DFT results

Within DFT-r2SCAN, Sc11Ga20NbO48 (F222) is found to have a mass per unit volume of 5.35 g/cm3, a formation energy with respect to competing phases of 68 meV per atom and an atomization energy per atom of 5.70 eV/atom. Within DFT-r2SCAN, TlBSe3 (Cc, monoclinic) is found to have a mass per unit volume of 5.97 g/cm3, a formation energy with respect to competing phases of 5 meV per atom and an atomization energy per atom of 3.47 eV/atom. Within DFT-HSE06, Co16CrGe7O32 (P-43m, cubic) is found to have a mass per unit volume of 5.81 g/cm3 and a formation energy with respect to competing phases of 21 meV per atom. In experiments on HfP2 (Pnma), the density is 8.165 g/cm³ (X-ray). Within DFT-r2SCAN, HfP2 (Pnma, orthorhombic) is found to have a mass per unit volume of 8.12 g/cm3, a formation energy with respect to competing phases of 6 meV per atom, an atomization energy per atom of 5.43 eV/atom and a N(EF) of 0.11 per eV per atom. Within r2SCAN+rVV10, Sc5Ge3 (P63/mcm, hexagonal) is found to have a mass per unit volume of 4.61 g/cm3, a formation energy with respect to competing phases of -111 meV per atom, an atomization energy per atom of 5.10 eV/atom and a N(EF) of 0.54 per eV per atom. Within DFT-r2SCAN, Rb4Ca3F10 (I4/mmm, tetragonal) is found to have a mass per unit volume of 3.46 g/cm3, a formation energy with respect to competing phases of 3 meV per atom and an atomization energy per atom of 4.67 eV/atom. Within r2SCAN+rVV10, RaInAlSe4 (P4/nbm, tetragonal) is found to have a mass per unit volume of 5.07 g/cm3, a formation energy with respect to competing phases of 11 meV per atom and an atomization energy per atom of 4.04 eV/atom. Within DFT-r2SCAN, Ti4N3 (C2/m, monoclinic) is found to have a mass per unit volume of 5.15 g/cm3, a formation energy with respect to competing phases of 1 meV per atom, an atomization energy per atom of 6.50 eV/atom and a N(EF) of 0.48 per eV per atom. Within DFT-r2SCAN, La2Zn2O5 (Cc, monoclinic) is found to have a mass per unit volume of 6.33 g/cm3, a formation energy with respect to competing phases of 76 meV per atom and an atomization energy per atom of 5.48 eV/atom. YSc2Te (Cmcm, orthorhombic) was studied in DFT-PBEsol, where its mass per unit volume equals 5.18 g/cm3, its formation energy with respect to competing phases equals 27 meV per atom and its N(EF) equals 1.10 per eV per atom. Mg18Hg17GeS36 (C2, monoclinic) was studied in r2SCANh, where its mass per unit volume equals 4.84 g/cm3 and its formation energy with respect to competing phases equals 54 meV per atom. SrNi2Ir3 (P6/mmm) was studied in DFT-r2SCAN, where its mass per unit volume equals 13.36 g/cm3, its formation energy with respect to competing phases equals 33 meV per atom, its atomization energy per atom equals 5.58 eV/atom and its N(EF) equals 0.94 per eV per atom. SrFe2O(PO4)2 (Pnma, orthorhombic) was studied in r2SCAN+U, where its mass per unit volume equals 3.83 g/cm3 and its formation energy with respect to competing phases equals 10 meV per atom. BaTi4O6 (P4/mmm, tetragonal) was studied in r2SCAN+U, where its mass per unit volume equals 5.26 g/cm3 and its formation energy with respect to competing phases equals 62 meV per atom. Experiment gives Tl4V2O7 (phase not stated) a density of 8.21 g/cm³ (292 K). Tl4V2O7 (P-3m1, trigonal) was studied in DFT-r2SCAN, where its mass per unit volume equals 7.20 g/cm3, its formation energy with respect to competing phases equals -17 meV per atom and its atomization energy per atom equals 4.74 eV/atom. In experiments on CaSn(BO3)2 (R-3), the density is 4.2 g/cm³ (nordenskiöldine, dolomite type, natural mineral). CaSn(BO3)2 (R-3, rhombohedral) was studied in DFT-r2SCAN, where its mass per unit volume equals 4.17 g/cm3, its formation energy with respect to competing phases equals -16 meV per atom and its atomization energy per atom equals 6.11 eV/atom. NiGeSb (P21/c, monoclinic) was studied in r2SCAN+rVV10, where its mass per unit volume equals 7.87 g/cm3, its formation energy with respect to competing phases equals 43 meV per atom, its atomization energy per atom equals 4.06 eV/atom and its N(EF) equals 0.18 per eV per atom. Experiment gives LiBC4N4 (P-43m) a density of 1.228 g/cm³ (cubic, calculated from X-ray cell). Within DFT-r2SCAN, LiBC4N4 (P-43m, cubic) is found to have a mass per unit volume of 1.22 g/cm3, a formation energy with respect to competing phases of 445 meV per atom and an atomization energy per atom of 5.76 eV/atom. Tl3LaO6 (P21/m, monoclinic) was studied in DFT-r2SCAN, where its mass per unit volume equals 9.80 g/cm3, its formation energy with respect to competing phases equals 41 meV per atom and its atomization energy per atom equals 4.21 eV/atom. Within r2SCAN+rVV10, YGeTe3 (C2/m, monoclinic) is found to have a mass per unit volume of 5.71 g/cm3, a formation energy with respect to competing phases of 117 meV per atom, an atomization energy per atom of 3.94 eV/atom and a N(EF) of 0.34 per eV per atom. When Y4Al2O9 (P21/c) is measured, the density is 4.497 g/cm³ (ceramic, 99.5% dense, spark plasma sintered at 1800 C, Archimedes). YAM (Y4Al2O9) was studied in DFT-r2SCAN, where its mass per unit volume equals 4.51 g/cm3, its formation energy with respect to competing phases equals 20 meV per atom and its atomization energy per atom equals 6.98 eV/atom. Ti3Co2 (P4/mmm, tetragonal) was studied in DFT-r2SCAN, where its mass per unit volume equals 6.17 g/cm3, its formation energy with respect to competing phases equals 16 meV per atom, its atomization energy per atom equals 5.01 eV/atom and its N(EF) equals 0.71 per eV per atom. Within r2SCAN+rVV10, Nd2Bi (I4/mmm, tetragonal) is found to have a mass per unit volume of 8.66 g/cm3, a formation energy with respect to competing phases of -4 meV per atom and a N(EF) of 0.80 per eV per atom. RbCd(NO2)3 (R3) was studied in r2SCAN+rVV10, where its mass per unit volume equals 3.72 g/cm3, its formation energy with respect to competing phases equals 100 meV per atom and its atomization energy per atom equals 3.80 eV/atom.